{"compound": "Hf", "space_group": "No. 194", "system": "Cu replacing Hf at the I2 fault, (0001) plane,", "method": "r2SCAN", "distance from Cu to its nearest atom (on the site nearest the fault plane) [Å]": 3.093, "distance from Cu to its nearest atom (far from the fault) [Å]": 3.064, "relaxation volume (far from the fault) [Å³]": -10.5}
{"compound": "AlAs", "space_group": "No. 216", "system": "Cu_Al substitutional defect at a 30° Shockley partial with Al core, Burgers vector 1/6⟨112⟩, line along ⟨110⟩, glide plane (111), core structure: glide set, with its core atoms paired along the line, one defect per 16.1 Å of line", "method": "r2SCAN", "distance from Cu to its nearest atom (in the bulk, charge -1) [Å]": 2.40, "Löwdin charge of Cu (in the bulk, charge -1) [e]": 0.82, "Hirshfeld moment of Cu (in the bulk, charge -1) [μB]": 0.30}